DFT results

Sr3Ga2As4 [C2/c] by r2SCAN+SOC -> intrinsic thermopower along the most conductive direction at 600 K 600 μV/K, intrinsic thermopower along the most conductive direction at 900 K 436 μV/K, S (undoped, second-best conducting axis, 600 K) -369 μV/K, S (undoped, second-best conducting axis, 900 K) -152 μV/K, intrinsic thermopower along the third most conductive direction at 600 K 16 μV/K, intrinsic thermopower along the third most conductive direction at 900 K 75 μV/K
wurtzite-stannite Cu2MnGeS4 by r2SCAN and PBEsol+U -> elastic tensor component C11 121 GPa, elastic tensor component C12 58.7 GPa, elastic tensor component C13 50.5 GPa, elastic tensor component C22 114 GPa, elastic tensor component C23 50.2 GPa, elastic tensor component C33 144 GPa
CsFe2Se3 [Cmcm] by r2SCAN+rVV10 -> net magnetic moment μ 0.00 μB per atom
Th3Sb4 [I-43d], holes by r2SCAN+SOC (remark: The undoped crystal's own electrons and holes change the coefficient by 10 μV/K or more up to 10¹⁹ per cm³ at 300 K, up to 10²⁰ at 600 K and up to 10²⁰ at 900 K, and the second set's often at heavier doping and lower temperature too. Those values hang on the gap, and on giving electrons and holes the same relaxation time. r2SCAN usually makes a gap too narrow. HSE06 gives these bands a gap of 0.07 eV) -> Seebeck coefficient S at T = 300 K and doping concentration 1e+18 cm⁻³ 61 μV/K, Seebeck coefficient S at T = 300 K and doping concentration 1e+19 cm⁻³ 273 μV/K, Seebeck coefficient S at T = 300 K and doping concentration 1e+20 cm⁻³ 167 μV/K, Seebeck coefficient S at T = 300 K and doping concentration 1e+21 cm⁻³ 53 μV/K
LaScS3 [Pnma], valence-band holes by HSE06+SOC -> Seebeck coefficient S at T = 300 K and doping concentration 1e+18 cm⁻³ 433 μV/K, Seebeck coefficient S at T = 300 K and doping concentration 1e+19 cm⁻³ 242 μV/K, Seebeck coefficient S at T = 300 K and doping concentration 1e+20 cm⁻³ 98 μV/K, Seebeck coefficient S at T = 300 K and doping concentration 1e+21 cm⁻³ 47 μV/K
BaB2Se4 [Cc], at T = 300 K by r2SCAN+rVV10 -> median vg of heat-carrying phonons along the κ_max direction 1.4 km s⁻¹, median lifetime of the phonons responsible for heat conduction along the easiest heat-flow direction 3.5 ps
cesium difluorophosphate [Pnma], n-type carriers by HSE06+SOC -> Seebeck coefficient S at T = 300 K and doping concentration 1e+18 cm⁻³ -405 μV/K, Seebeck coefficient S at T = 300 K and doping concentration 1e+19 cm⁻³ -214 μV/K, Seebeck coefficient S at T = 300 K and doping concentration 1e+20 cm⁻³ -70 μV/K
orthorhombic lithium magnesium nitride, n-type carriers by r2SCAN+SOC -> Seebeck coefficient S at T = 900 K and doping concentration 1e+18 cm⁻³ -630 μV/K, Seebeck coefficient S at T = 900 K and doping concentration 1e+19 cm⁻³ -432 μV/K, Seebeck coefficient S at T = 900 K and doping concentration 1e+20 cm⁻³ -240 μV/K, Seebeck coefficient S at T = 900 K and doping concentration 1e+21 cm⁻³ -86 μV/K
cadmium silicon phosphide [I-42d] by r2SCAN -> Δa/a0 in percent at a ΔV/V0 of 1% 0.31, percentage lattice strain Δc/c at 1% volume dilatation 0.38
BaAlH5 [Pna2_1], valence-band holes by HSE06+SOC -> max. power factor/τ (T = 300 K) 7.2 ×10¹⁰ W/(m K² s), max. power factor/τ (T = 600 K) 19 ×10¹⁰ W/(m K² s), max. power factor/τ (T = 900 K) 31 ×10¹⁰ W/(m K² s)
Zn2Ta2O7 [C2/c], valence-band holes by r2SCAN+SOC -> Seebeck coefficient S at T = 900 K and doping concentration 1e+18 cm⁻³ 824 μV/K, Seebeck coefficient S at T = 900 K and doping concentration 1e+19 cm⁻³ 626 μV/K, Seebeck coefficient S at T = 900 K and doping concentration 1e+20 cm⁻³ 427 μV/K, Seebeck coefficient S at T = 900 K and doping concentration 1e+21 cm⁻³ 231 μV/K
Sr2PbO4-type manganese orthogermanate, at T = 300 K by r2SCAN+U -> cutoff frequency for 50% of the phonon heat transport 93 cm^-1, cutoff frequency for 90% of the phonon heat transport 257 cm^-1